Simulation summary

Within MS-B86bl, Sn replacing In in Ga5 In1 S6 (P3m1) (site fraction 1/4) (remark: doubtful: it includes the strain energy of another functional's geometry) is found to have a substitution energy of 1.53 eV.

Within HSE, Pb substituting for Si in Y2RuFeSi2 (P-4m2) (1 in 8) is found to have a substitution energy of 2.00 eV.

Cd replacing Au (site 1 of 3) in Al1 Au3 Y4 (Pmm2) (site fraction 1/12) was studied in HSE (remark: doubtful: it includes the strain energy of another functional's geometry), where its substitution energy equals 1.13 eV.

Within PET-OMat-S (machine-learned potential), Pt replacing Pd (next to 2 Pd, 6 Ru and 4 Ta) in Pd3 Ru3 Ta2 (Pmmm) (site fraction 1/12) is found to have a substitution energy of -0.65 eV.

Within r²SCAN+SOC, Si substituting for C in Hf2ZnC (P63/mmc) (1 in 8) (remark: doubtful: it includes the strain energy of another functional's geometry) is found to have a substitution energy of 3.29 eV.

Within rVV10, As replacing S in S1 Se4 Te1 Zr3 (P3m1) (site fraction 1/4) is found to have a substitution energy of 2.12 eV.

Within PET-OMat-S (machine-learned potential), Zn substituting for Pd in PdAl (P213) (1 in 16) is found to have a substitution energy of 1.66 eV.

Ir replacing Co (site 1 of 3) in Co7 Rh1 (P-6m2) (site fraction 1/21) was studied in r²SCAN-L (remark: doubtful: it includes the strain energy of another functional's geometry), where its substitution energy equals -0.01 eV.

Within SG4, Sb replacing Bi (site 2 of 2) in Bi1 O6 Sr3 (R-3) (site fraction 1/4) (remark: doubtful: it includes the strain energy of another functional's geometry) is found to have a substitution energy of -2.42 eV.

Within r²SCAN, Nb substituting for Pd in A15 V3Pd (Pm-3n) (1 in 8) is found to have a substitution energy of 0.56 eV.

Within optB88-vdW, Mn replacing Co in Al5 Co1 Sc1 (P4/mmm) (site fraction 1/4) (remark: doubtful: it includes the strain energy of another functional's geometry) is found to have a substitution energy of 1.08 eV.

Within HSE, I substituting for Te in ZrInTe (P4/nmm) (1 in 8) is found to have a substitution energy of 0.55 eV.

Within HSE, Hf replacing Ca in Ca1 Mg1 Sb1 (I4/mmm) (site fraction 1/18) (remark: doubtful) is found to have a substitution energy of 1.88 eV.

La replacing Ba in barium hexafluoroiridate(IV) (R-3m) (site fraction 1/8) was studied in GGA-PBEsol, where its substitution energy equals -1.58 eV.

Within r²SCAN+rVV10, Ni replacing Zn in Au3 Y4 Zn1 (P4/mmm) (site fraction 1/4) (remark: doubtful: it includes the strain energy of another functional's geometry) is found to have a substitution energy of 0.35 eV.

Within r²SCAN, Bi substituting for Sb (next to 2 Mo, 3 Sb and 1 V) in VMoSb4 (Cm) (1 in 24) is found to have a substitution energy of 0.70 eV.

Within r²SCAN, Nb replacing Ta in monoclinic lanthanum tantalate (site fraction 1/4) is found to have a substitution energy of 0.76 eV.

Al replacing Pt in Pt2 Ta1 (I4/mmm) (site fraction 1/18) was studied in PET-OMat-S (machine-learned potential), where its substitution energy equals 0.31 eV.

Within PET-OMat-S (machine-learned potential), Mn replacing Ti (next to 8 Pt, 2 Ta and 2 Ti) in Pt3 Ta1 Ti2 (Imma) (site fraction 1/12) is found to have a substitution energy of 0.92 eV.

Nb substituting for Zr in cubic BaZrO3 (Pm-3m) (1 in 8) was studied in r²SCAN, where its substitution energy equals 2.85 eV.

Within HSE, In replacing Pb (site 3 of 4) in Mg1 Pb7 Se8 (P-1) (site fraction 1/14) (remark: doubtful: it includes the strain energy of another functional's geometry) is found to have a substitution energy of 0.61 eV.

B replacing C (site 2 of 3) in C3 N4 Zr7 (Cm) (site fraction 1/9) was studied in LDA (remark: doubtful: it includes the strain energy of another functional's geometry), where its substitution energy equals 1.10 eV.

Na substituting for Ca in Ca2Mg3Ir (P63/mmc) (1 in 12) was studied in HSE, where its substitution energy equals 0.58 eV.

Si substituting for Ga in Ga2Al3N5 (Imm2) (1 in 10) was studied in r²SCAN, where its substitution energy equals 0.62 eV.